{"compound": "NbCo2Pt", "space_group": "I-4m2", "method": "r2SCAN+rVV10", "heat of formation [eV/atom]": -0.3}
{"compound": "Ho4OsZn3", "space_group": "Im-3m", "method": "r²SCAN", "heat of formation [eV/atom]": -0.4}
{"compound": "NaCaZn2Ge2", "space_group": "P-3m1", "method": "r²SCAN", "heat of formation [eV/atom]": -0.4}
{"compound": "NbS4", "space_group": "I4/mcm", "method": "HSEsol", "heat of formation [eV/atom]": -0.6}